Calculated properties

Within DFT-HSE06, a Cd$_{2}$Pb$_{4}$Se$_{5}$Te(10$\bar{1}$0) slab (P$\bar{3}$m1, no. 164) (7.4 Å slab) is found to have a VBM depth below vacuum of 5.10 eV.
a MgS$_{4}$TeZn$_{4}$(11$\bar{2}$0) slab (R3m, no. 160) (3.9 Å slab) was studied in r2SCAN+rVV10+SOC, where its VBM depth below vacuum equals 6.18 eV.
Within DFT-PBEsol, a KNaRbSb(110) slab (F$\bar{4}$3m, no. 216) (14.4 Å slab) is found to have a VBM depth below vacuum of 2.24 eV.
A 2D form of HfS$_{2}$ was studied in DFT-r2SCAN, where its VBM depth below vacuum equals 6.73 eV.